First-principles data

According to DFT-PBEsol, substitutional P on the N site (site 3 of 8) in ordered TaW0.5Mo2.5N4 in No. 156 (x_P = 4.17%) has a density of states within about 0.4 eV of the Fermi level of 0.379 states/eV per atom.
At the r2SCAN+rVV10 level, the (10-10) face of Ru3Ir2Co in No. 164 (slab thickness = 6.9 Å) shows a magnetic moment of 0.47 μB per atom.
At the PBEsol+DMFT level, substitutional Te on the P site in MnFe4B2P in No. 69 (substitution level 1/4) shows a largest lasting moment of a d shell in the paramagnet of 1.717 μB and a largest instantaneous moment of a d shell of 2.463 μB.
According to DFT-HSE06, a sheet of CdSn2O2Br2 in No. 12 (2L) has a calculated smallest direct gap of 3.032 eV.